Calculated properties

compound	case	theory	remark	result
Sn(NMe2)4 adsorbed on bare In0.5Ga0.5As(110)	coverage 0.51 per nm², intact	r2SCAN+rVV10	partly dissociated, with a bond stretched by over 18%; the alloy is an ordered stand-in	deformation energy of the surface 1.20 eV; deformation energy of the adsorbate 2.36 eV; interaction energy of the deformed adsorbate and surface -5.85 eV; nonlocal dispersion term of the adsorption energy -0.86 eV
the reaction CH2NH* → CH2N* + H* on Sc/Si-terminated ScSi(010) (axes c < a < b)	-	rev-vdW-DF2	-	N-H distance in the transition state (breaking bond) 1.55 Å; magnitude of the transition state's imaginary frequency (rigid slab) 992 cm-1; net Bader charge on the adsorbate in the transition state -1.22 e; zero-point correction to the forward barrier -0.16 eV
V at the Σ11 (113)[1-10] symmetric tilt grain boundary of fcc Rh	substituting on the most open Rh site, one solute atom per 0.84 nm²	r²SCAN	this method missed its lab check	segregation energy from a substitutional site in bulk Rh (negative if bound) 0.21 eV
gaseous Se(CF3)	name: (trifluoromethyl)selenium	binary-encounter-Bethe (BEB) theory on G0W0 levels//ωB97X-D3(BJ)	this method missed its lab check	peak total electron-impact ionization cross section 8.65 Å²
V_Si near the interface of Hf0.5Zr0.5O2/SiO2 on Si(001)	7.2 Å into the Si from interface 1, the upper (001) face of Si against SiO2, at a site bonded to 4 Si	r²SCAN	one site in one model; a nearby site is lower; a lower state of another sort isn't counted; the same calculation in HSE06 missed its lab check	transition level above valence band of Si (+1/0) 0.09 eV
aqueous-phase hydrolysis of the B–N linkage in the cluster B(NH2)2-NHB(NH2)2 modelling boron nitride	3 further explicit waters, in pure water, associative path	r2SCAN-D4/SMD//B3LYP-D4	this method missed its lab check	Gibbs energy of the product complex relative to the separated reactants (25 °C) -22.2 kJ/mol
β-Si3N4(0001) (OH: 6.0 nm⁻², NH: 6.0 nm⁻²)	etch step (*N)2(*NH)Si(OH) + H2O(g) → (*N)(*NH)Si(OH)2 + *NH (H2O breaking the Si-N back bond (to *N), with a neighbouring group of the surface as the proton's relay), 1.50 nm² cell	r2SCAN+rVV10	one edge is a state of the slab's back; the surface is metastable, as it has a lower form	highest occupied level of the slab (before the step, relative to vacuum) -6.62 eV; lowest unoccupied level of the slab (before the step, relative to vacuum) -1.99 eV
reaction MoI4* + SiH3* → MoI3* + SiH3I* on Mo/Si-terminated tetragonal MoSi2(110)	-	optB88-vdW//rev-vdW-DF2	this method puts whole depositions too far uphill	reaction energy (each species adsorbed separately) 0.31 eV
gaseous InH3	name: indium trihydride	G0W0@ωB97X-D3(BJ)//ωB97X-D3(BJ)	-	binding energy of occupied level 1 (counted from the highest, with levels of like energy grouped) 10.8 eV
metal-ferroelectric-metal stack of (111)-oriented Pca2_1 Hf0.5Zr0.5O2 and Rh(111) electrodes at zero bias	6 cation planes thick, ordered alloy, fcc Rh strained to fit the film, abrupt single-domain model, polarization counted from cubic fluorite, with 1/2 O added and 1/2 H added for each outermost cation at its top interface, polarized toward the top interface	PBEsol with a finer k-mesh on r2SCAN+rVV10 geometries	the same calculation in HSE06 missed its lab check	electron barrier (interface that the polarization points away from) 1.85 eV; electron barrier (interface that the polarization points toward) 2.21 eV; hole barrier (interface that the polarization points away from) 2.17 eV; hole barrier (interface that the polarization points toward) 1.81 eV
first intermediate in the aqueous oxidation of the Ga-P bond of Ga(OH)2(H2O)-PH2 (a cluster model of GaP) by H2O2 with H3O⁺	3 further explicit waters, etchant at 1 mol/L, its parts already together, multistep oxidation; at this point: with the bond whole and no new group other than water on the metal	B3LYP-D4/C-PCM	-	Ga-P distance (bond to the leaving group) 2.429 Å
thermal ALD of NiAl on Al/Ni-terminated NiAl(110) from Ni(dmap)2, then AlI3, then H2	doses: 10 Pa for 2 s then 100 Pa for 10 s then 100 Pa for 10 s, with 5 s purges, dmap: 1-dimethylamino-2-propoxide	a mean-field microkinetic model on optB88-vdW//rev-vdW-DF2 (worse than guessing on published processes)	this model missed its lab check; growth from the precursor alone may be false; the model has no sink for the precursor's carbon, so any that stays limits growth; saturation is unsure, as dense layers rebuild the surface; self-limited growth, off the film's composition, with solid Al2O3 favoured	net Al growth per cycle (100 °C) 0.00 atoms/nm²; net Ni growth per cycle (100 °C) 0.43 atoms/nm²